Simulation summary

Crystal	Symmetry	Case	Method	Remark	Surface energy [J/m²]
InGa2As3	P3m1	(11-20) surface, 4.1 Å film	PET-OMat-S (machine-learned potential)	-	0.39
Ir<sub>3</sub>Mo(1 1 1)	Pm-3m, cubic	slab thickness = 11.1 Å	LDA (VWN)	doubtful: it includes the strain energy of another functional's geometry	2.80
FeB-type NiY(0 1 0)	-	slab thickness = 4.1 Å	revPBE	doubtful: it includes the strain energy of another functional's geometry	1.11
HfBaCCl(11-20)	R3m, rhombohedral	slab thickness = 7.1 Å	PBEsol	doubtful: it includes the strain energy of another functional's geometry	0.88
In<sub>4</sub>AuCo(11-20)	R-3m, rhombohedral	slab thickness = 9.1 Å	r2SCAN	doubtful: it includes the strain energy of another functional's geometry	0.89
AlVO<sub>3</sub>(0001)	R-3, rhombohedral	slab thickness = 18.2 Å	PBEsol	-	1.70
MnPBr	Pca21	(100) surface, 5.8 Å film	PET-OMat-S (machine-learned potential)	not the ground state	0.15
SnHgTi<sub>2</sub>(1 1 0)	Pmmm, orthorhombic	slab thickness = 7.3 Å	PET-OMat-S (machine-learned potential)	-	0.95
wurtzite zinc monosulfide(10-10)	-	slab thickness = 13.1 Å	PET-OMat-S (machine-learned potential)	-	0.38
rutile hafnium(IV) oxide(0 0 1)	-	slab thickness = 6.4 Å	PBEsol	-	1.64
lithium cobalt dioxide(11-20)	P6<sub>3</sub>mc, hexagonal	slab thickness = 5.7 Å	PET-OMAD-S (machine-learned potential)	-	2.13
Ge<sub>2</sub>SiC(11-20)	R3m, rhombohedral	slab thickness = 8.8 Å	PBEsol	doubtful: it includes the strain energy of another functional's geometry	0.85
zabuyelite (dilithium carbonate)	-	(0 0 1) surface plane, slab thickness = 11.5 Å	RPBE	doubtful: it includes the strain energy of another functional's geometry	0.13
CoNiSbI	P3m1	(11-20) surface, 5.9 Å film	PBE	doubtful: it includes the strain energy of another functional's geometry	0.54
delafossite CoPtO<sub>2</sub>(11-20)	-	slab thickness = 7.0 Å	PET-MAD-S 1.6 (machine-learned potential)	-	2.09
ordered Mg<sub>0.25</sub>Zn<sub>0.75</sub>O(0 1 0)	Cm, monoclinic	slab thickness = 8.1 Å	PET-MAD-S 1.6 (machine-learned potential)	-	1.26